Calculated properties

Within PBE, the (0001) surface of Li3Ba3Zn2P2 (R3m) is found to have a PBE Ea for dissociative adsorption of N2(g) of 0.70 eV, an Ea for N2* dissociation (PBE) of 1.24 eV, a PBE N2 dissociation transition state energy ETS of 0.70 eV, a PBE E_ads of molecular N2 of -0.54 eV and an adsorption energy of dissociated N2 (neighboring fragments, PBE) of -0.65 eV.